Simulation summary

At the r²SCAN+rVV10 level, Mn3CoTlO8 (R3m) shows a shear modulus of 32 GPa and a Young's modulus of 82 GPa. According to DFT (r2SCAN), Co6Pa8Th (R-3) has a shear modulus of 24 GPa and a Young's modulus of 69 GPa. According to DFT (r2SCAN), cubic perovskite barium cerate has a shear modulus of 56 GPa and a Young's modulus of 146 GPa. At the DFT (r2SCAN) level, Rh3EuB2 (P6/mmm) shows a shear modulus of 108 GPa and a Young's modulus of 275 GPa. At the DFT (r2SCAN) level, ReRuO6 (R-3) shows a shear modulus of 85 GPa and a Young's modulus of 154 GPa. According to DFT (PBE), WNbK2O6 (Fm-3m) has a shear modulus of 118 GPa and a Young's modulus of 292 GPa. According to r²SCAN+U, cobalt oxyhydroxide (Cmc21) (spin polarisation off) has a shear modulus of 71.7 GPa and a Young's modulus of 179 GPa. According to DFT (r2SCAN), Re2NaON3 (Pm) has a shear modulus of 71 GPa and a Young's modulus of 181 GPa. According to DFT (r2SCAN), Co2MnV (Fm-3m) has a shear modulus of 106 GPa and a Young's modulus of 268 GPa. According to r²SCAN+U, CrPt2O6 (C2/m) has a shear modulus of 63 GPa and a Young's modulus of 166 GPa. At the DFT (r2SCAN) level, C11b Ni2Ta shows a shear modulus of 86.4 GPa and a Young's modulus of 231 GPa. According to DFT (r2SCAN), Tl2RhNa (Cmcm) has a shear modulus of 18 GPa and a Young's modulus of 47 GPa. At the DFT (r2SCAN) level, antiperovskite manganese copper nitride (Pm-3m) shows a shear modulus of 99 GPa and a Young's modulus of 237 GPa. At the DFT (r2SCAN) level, LuHS (P-6m2) shows a shear modulus of 82.3 GPa and a Young's modulus of 195 GPa. According to DFT (r2SCAN), HfPbS3 (Pnma) has a shear modulus of 21 GPa and a Young's modulus of 51 GPa. At the DFT (r2SCAN) level, AlNbTi4Te2 (C2/m) shows a shear modulus of 59 GPa and a Young's modulus of 154 GPa. At the r²SCAN+rVV10 level, Ac2ThGeSe3 (Cc) shows a shear modulus of 38 GPa and a Young's modulus of 96 GPa. According to r²SCAN+rVV10, tin(IV) fluoride (I41/amd) has a shear modulus of 48 GPa and a Young's modulus of 121 GPa. At the r²SCAN+rVV10 level, CaSiN2 (I-42d) shows a shear modulus of 85 GPa and a Young's modulus of 216 GPa. At the r²SCAN+rVV10 level, RbAgHgO2 (C2/c) (no spin) shows a shear modulus of 10 GPa and a Young's modulus of 28 GPa. According to DFT (r2SCAN), GaIn3P4 (I-42m) has a shear modulus of 39 GPa and a Young's modulus of 99 GPa. According to DFT (PBE), HoAu3 (P63/mmc) has a shear modulus of 22.5 GPa and a Young's modulus of 63 GPa. At the DFT (r2SCAN) level, tetragonal AgCsCl2 shows a shear modulus of 4 GPa and a Young's modulus of 12 GPa. According to DFT (r2SCAN), Be2TiSi2 (P4/mmm) has a shear modulus of 22 GPa and a Young's modulus of 63 GPa. At the DFT (r2SCAN) level, Ru4CaSrAs4 (P4/mmm) shows a shear modulus of 50 GPa and a Young's modulus of 127 GPa. At the r²SCAN+U level, NiYCsF6 (F-43m) shows a shear modulus of 38 GPa and a Young's modulus of 99 GPa. At the DFT (r2SCAN) level, LuC (Fm-3m) shows a shear modulus of 89 GPa and a Young's modulus of 221 GPa. At the DFT (r2SCAN) level, BaSn2 (P-3m1) shows a shear modulus of 22 GPa and a Young's modulus of 55 GPa. According to DFT (r2SCAN), Pt2YKAs2 (P63/mmc) has a shear modulus of 25 GPa and a Young's modulus of 66 GPa. At the DFT (PBE) level, lithium borocarbide (P63/mmc) shows a shear modulus of 130.1 GPa and a Young's modulus of 304 GPa. At the r²SCAN+rVV10 level, LiNaB2O4 (P21/c) shows a shear modulus of 35 GPa and a Young's modulus of 89 GPa. According to DFT (r2SCAN), 1H-CaAlSi (P-6m2) has a shear modulus of 43 GPa and a Young's modulus of 105 GPa.